Calculations on a Co-on-Rh substitution in RhPtGe2 (rhodium platinum germanide) in Pmn2_1 (1-in-8 replacement) with r2SCAN+rVV10 (remark: doubtful: it includes the strain energy of another functional's geometry) yield an energy of substitution of 1.17 eV.
With HSE, we obtain for Ni substituting for Pd (next to 6 Sn and 3 Y) in YPdSn in P31m (1 in 9) an energy of substitution of 0.87 eV.
Calculations on Fe substituting for Ni in Zr3CoNiSi3 in Amm2 (1 in 6) with GGA-PBEsol yield an energy of substitution of 0.43 eV.
Calculations on a Br-on-S substitution (site 1 of 4) in TiMo3S4Se4 in P3m1 (1-in-16 replacement) with HSE06+D3(BJ) yield an energy of substitution of 1.62 eV.